formula & case & functional & remark & energy change relative to the bare film per pair of surface charges added (negative = favorable) [eV] \\
\hline
free-standing (001) slab of polar orthorhombic (Pca21) ZrO2 with 3 cation layers & polar axis c, 1×2 cell, with 1 × (O²⁻ added on the positive face and O²⁻ taken off on the negative face) per 53 Å² cell & PBEsol on r²SCAN+rVV10 geometries & not checked against measurements; it may have no barrier to the lower form; rough, as the bare film leaves this phase; only metastable & 2.642 \\